Computed values

An O atom (bonded to 2 Al at 1.74 to 1.84 Å with an angle of 106°; 0.0 Å from the defect's centre; 1.4 Å into the amorphous Al2O3 from the interface) at an O dangling bond (backed by one Al) (charge -1; 1.4 Å into the amorphous Al2O3 from the interface) in a stack of amorphous Al2O3 on monolayer WSe2 was studied in HSE06 ΔSCF on HSE06+D3(BJ) geometries (remark: atoms' shifts narrowly missed their lab check; one small model of the interface; includes a wider rearrangement of the stack; a bond of the stack has broken), where its E_B(O 1s, with defect) − E_B(O 1s, same atom without defect) equals -2.02 eV. Sn on Hf's site next to a vacancy of O in monoclinic HfO2 (P21/c) (charge -2, on the O site with 3 Hf at 2.04 to 2.14 Å, atom: O with 2 Hf at 1.98 to 2.08 Å and 1 Sn at 2.16 Å, 2.2 Å from the defect) was studied in r2SCAN ΔSCF (remark: such values missed their lab check), where its oxygen 1s core-electron binding energy minus its value at the same site in the defect-free lattice equals -0.92 eV, its O 1s core-level binding energy shift relative to the average over O sites in the perfect crystal equals -1.16 eV, its initial-state term of ΔE_B(O 1s) (defective minus perfect crystal, same site) equals -0.68 eV and its ΔE_B(O 1s) due to final-state effects (vs. the same site in the pristine host) equals -0.24 eV. Within r2SCAN ΔSCF on r2SCAN+rVV10 geometries, a surface O atom (bonded to 5 La; 3.4 Å below the adsorbate-free surface's top heavy atom) beside the adsorbed product of the step O-H* + O-AlMe2* → (O)2AlMe* + CH4 (earlier: AlMe3 monomer binds at O-H and loses Me as CH4) on (0001) face of hexagonal-phase La2O3 after hydroxylation, with OH at an areal density of 10.0 nm⁻² (θ = 0.83 nm⁻²) (remark: its lab check passed, but had no case like this; one of several forms of this termination; the surface is metastable, as it has a lower form; the substrate's O line converged slowly; the product may have lower forms; a little less sure, as it converged slowly) is found to have an oxygen 1s core-electron binding energy shift (ΔCEBE) from the same level in the substrate of -0.45 eV and a final-state relaxation term in BE(O 1s) − BE(substrate O 1s) of -0.16 eV. Within PBEsol ΔSCF on r2SCAN geometries, the H-O pair (H_{i}–O_{As}) in aluminium arsenide (charge +2, atom: O with 1 H at 0.98 Å and 2 Al at 1.93 Å, part of the defect) (remark: such values missed their lab check; one k-point can split like atoms by about 0.3 eV) is found to have an O 1s BE shift referenced to the oxygen-on-arsenic defect with charge +1 of 1.51 eV. Within r2SCAN ΔSCF, an O atom (neighbours Ga at 1.88 Å (which has 4 O), Ga at 1.89 Å (5 O), Ga at 1.92 Å (4 O); 2.36 Å from the defect) at interstitial H (charge -1; as H on metal; nearest metals Ga at 1.7 Å, Ga at 2.0 Å, In at 3.1 Å, In at 3.1 Å and In at 3.3 Å) in amorphous In-Ga oxide (In:Ga = 1:1) (remark: not checked against measurements; a learned potential made the glass; usually not the lowest form at this charge; without the cell's charged background, about 0.2 eV higher per unit of positive charge) is found to have an O 1s chemical shift in binding energy, referenced to the average of all O sites in the defect-free film of 0.36 eV. An O atom (neighbours Ga at 1.89 Å (which has 4 O), Ga at 1.91 Å (4 O), Ga at 2.01 Å (5 O); 1.68 Å from the defect) at an O vacancy (charge +2; the missing O was bonded to 3 Ga; nearest metals Ga at 1.6 Å, Ga at 2.0 Å, Ga at 2.1 Å, Ga at 3.6 Å and Ga at 3.6 Å) in amorphous Ga2O3 (a-Ga2O3) was studied in LAK ΔSCF on r2SCAN geometries (remark: not checked against measurements; a learned potential made the glass; includes a lasting rearrangement of the glass; without the cell's charged background, about 0.2 eV higher per unit of positive charge), where its O 1s chemical shift in binding energy, referenced to the average of all O sites in the defect-free film equals 0.10 eV. Within RPBE ΔSCF on r2SCAN+rVV10 geometries, an O atom (in C5H7O2; bonded to C, and to Ir of the surface; O-C 1.25 Å, O-surface Ir 2.14 Å) of the adsorbed product of the step Cu(acac)2 → Cu(acac)* + acac* on clean (111) surface of iridium (θ = 0.98 nm⁻²) (remark: not checked against measurements; the product may have lower forms) is found to have a work-function-corrected O 1s binding energy shift vs. O with 2 bonded H neighbours in H2O vapour (Φ of the adsorbate-free surface added) of -3.31 eV. Within HSE06 ΔSCF, an O atom (bonded to 2 Si at 1.68 to 1.78 Å and 1 Hf at 2.50 Å; 1.8 Å from the defect's centre; 0.3 Å into the amorphous HfSiO4 from the interface) at a Si dangling bond (backed by two Si and one O) (charge -1; 0.3 Å into the Si from the interface) in a stack of HfSiO4/Si(001) interface (remark: atoms' shifts narrowly missed their lab check; one small model of the interface) is found to have an O 1s binding energy shift relative to the average inside the defect-free amorphous HfSiO4 of -0.71 eV. An O atom (neighbours Ga at 1.89 Å (which has 4 O), Ga at 1.96 Å (4 O), Ga at 1.98 Å (4 O), Zn at 2.19 Å (4 O); 3.83 Å from the defect) at an O vacancy (charge +2; the missing O was bonded to 3 Ga; nearest metals Ga at 2.4 Å, Ga at 2.8 Å, Ga at 2.9 Å, Ga at 3.2 Å and Ga at 3.3 Å) in amorphous oxide with a metal composition of In:Ga:Zn = 1:4:1 was studied in LAK ΔSCF on r2SCAN geometries (remark: not checked against measurements; a learned potential made the glass; includes a lasting rearrangement of the glass; without the cell's charged background, about 0.2 eV higher per unit of positive charge), where its O 1s chemical shift in binding energy, referenced to the average of all O sites in the defect-free film equals 1.26 eV. Within HSE06 ΔSCF, an O atom (bonded to 2 Si at 1.61 to 1.62 Å with an angle of 142°; 2.9 Å from the defect's centre; 2.4 Å into the amorphous SiO2 from the interface) at an O vacancy with added Cl (charge +1; 0.4 Å into the amorphous SiO2 from the interface) in a stack of amorphous SiO2 on amorphous InGaZnO4 (model 2) (remark: atoms' shifts narrowly missed their lab check; one small model of the interface; includes a wider rearrangement of the stack; includes this model's interface dipole) is found to have an O 1s binding energy shift relative to the average inside the defect-free amorphous InGaZnO4 of 2.32 eV. An O atom (neighbours Zn at 1.90 Å (which has 4 O), Zn at 2.02 Å (4 O), In at 2.11 Å (6 O), In at 2.20 Å (6 O)) in amorphous In-Ga-Zn oxide (In:Ga:Zn = 1:1:2) (defect-free, quenched sample 7) was studied in LAK ΔSCF on r2SCAN geometries (remark: not checked against measurements; a learned potential made the glass), where its O 1s chemical shift in binding energy, referenced to the average of all O sites in the defect-free film equals -0.13 eV. Within RPBE ΔSCF on r2SCAN+rVV10 geometries, an O atom (in C3H7O; bonded to C, and to 3 Mo of the surface) of reacted Ti(OiPr)4 (split into C9H21O3Ti (on Mo and O) and C3H7O (on Mo)) on Mo(110)-(2×1) with 0.5 ML of O in threefold hollow sites (θ = 0.55 nm⁻²) (remark: not checked against measurements; other products may be lower) is found to have a core-level O 1s binding-energy shift (relative to O bonded to C and Ti in gaseous Ti(OiPr)4, after adding the adsorbate-free surface's work function) of 0.56 eV. An O atom (bonded to 2 Si at 1.60 to 1.68 Å with an angle of 124°; 3.2 Å from the defect's centre; 4.3 Å into the amorphous SiO2 from the interface) at a Si dangling bond (backed by two O and one Si) with added O (charge -1; 1.8 Å into the amorphous SiO2 from the interface) in a stack of SiO2/Si(110) interface was studied in r2SCAN ΔSCF on HSE06 geometries (remark: atoms' shifts narrowly missed their lab check; one small model of the interface), where its E_B(O 1s, with defect) − E_B(O 1s, same atom without defect) equals -1.50 eV. An O atom (in C4H13N2OSn; bonded to H and Sn) of the adsorbed product of the step O-Sn(NMe2)3* + H2O → O-Sn(NMe2)2(OH)* + HNMe2 (earlier: Sn(NMe2)4 binds at O-H and loses NMe2 as HNMe2) on OH-terminated bixbyite In2O3(111) with a bridging OH density of 3.4 nm⁻² (θ = 0.56 nm⁻²) was studied in PBEsol ΔSCF on r2SCAN+rVV10 geometries (remark: not checked against measurements; the product may have lower forms), where its XPS chemical shift of O 1s vs. O bonded to 2 H in H2O(g) equals -4.70 eV. The O-Mg pair (O_{P}–Mg_{Ga}) in gallium monophosphide (charge -2, atom: O with 2 Ga at 1.90 Å and 1 Mg at 1.98 Å, part of the defect) was studied in r2SCAN ΔSCF (remark: such values missed their lab check; one k-point can split like atoms by about 0.3 eV), where its O 1s BE shift referenced to the oxygen-on-phosphorus defect with charge +1 equals -1.72 eV, its initial-state O 1s binding-energy shift with respect to the O_P defect with charge +1 equals -2.07 eV and its final-state contribution to the O 1s core-level shift relative to O on the P site in charge state +1 equals 0.35 eV. Within r2SCAN ΔSCF, an O atom (neighbours In at 2.03 Å (which has 5 O), In at 2.11 Å (5 O), In at 2.19 Å (4 O); 2.59 Å from the defect) at an O vacancy (charge +2; the missing O was bonded to 3 In; nearest metals In at 2.3 Å, In at 2.5 Å, In at 2.8 Å, In at 3.0 Å and In at 3.1 Å) in amorphous oxide with a metal composition of In:Ga:Zn = 4:1:1 (remark: not checked against measurements; a learned potential made the glass; without the cell's charged background, about 0.2 eV higher per unit of positive charge) is found to have an O 1s chemical shift in binding energy, referenced to the average of all O sites in the defect-free film of -0.31 eV.